DFT results

| formula | space group | case | theory | result |
|---|---|---|---|---|
| Heusler Cu₂TiIn | Fm3̄m | (100) facet, top layer a half-occupied layer of Cu, then TiIn | r2SCAN | out-of-plane displacement of outer copper atoms (positive away from the slab centre) -0.24 Å |
| MgCd₂Se₂S | Cmc2₁ | (310) facet, top layer CdSe, then MgCdSeS | r²SCAN+rVV10 | out-of-plane displacement of outer selenium atoms (positive away from the slab centre) 0.22 Å; out-of-plane displacement of outer cadmium atoms (positive away from the slab centre) -0.60 Å |
| BaHg | Pm3̄m | (111) facet, top layer a half-occupied layer of Hg, then Ba | r2SCAN | out-of-plane displacement of outer mercury atoms (positive away from the slab centre) -0.42 Å |
| Y₄GeN₃ | P6₃/mmc | (213̄0) facet, top layer Ge (out of Y₂GeN₂), then 2 Y (out of Y₄N₂), 2 N (out of Y₂GeN₂), Y₂Ge (out of Y₂GeN₂), Y₂N₂ (out of Y₄N₂), Y₂N₂ (out of Y₂GeN₂) and Y₂GeN₂ | r2SCAN | out-of-plane displacement of outer germanium atoms (positive away from the slab centre) -0.67 Å |